First-principles data

compound; symmetry; case; theory; result
Ga6AlN3P4; R3m, no. 160; neutral Al_Ga center (site 2 of 6), 42-atom supercell, referenced to the pure elements; r2SCAN; formation enthalpy -0.38 eV
Ti2InS; R-3m, no. 166; -; HSE06; bulk modulus 106 GPa
Hf3S2SeTe3; Cm, no. 8; Ta_Hf center (next to 2 S, 1 Se and 3 Te), sublattice concentration 1/9; rVV10; ΔE_sub 1.92 eV
TaNb3Ru2; Amm2; -; PBEsol; bulk modulus 238 GPa
arsenopyrite-type FeAsSe; -; (010) surface, slab thickness = 14.5 Å; r2SCAN; "average nearest-neighbor distance 2.304 angstrom; film thickness (nucleus to nucleus) 13.35 angstrom; shortest interatomic distance 2.223 angstrom"
murdochite-type Mg6MnO8; -; neutral O_i center, 30 atoms per supercell; r2SCAN; "net magnetic moment of the simulation cell (spin only) 6 Bohr magnetons; largest single-site spin moment (m_max) 2.622 Bohr magnetons"
MgPt2Si2; C2/m; -; MACE-MPA-0 (machine-learned potential); min. optical phonon freq. at Γ (imag. as negative) 83.28 cm-1
Ni4CuIn; F-43m, no. 216; neutral v_Ni center, 24 atoms per supercell; PBEsol; "density of states within about 0.4 eV of the Fermi energy 1.016 states/eV per atom; spin polarization P close to the Fermi level -9.08 %; net magnetic moment of the simulation cell (spin only) 2.041 Bohr magnetons; largest single-site spin moment (m_max) 0.202 Bohr magnetons"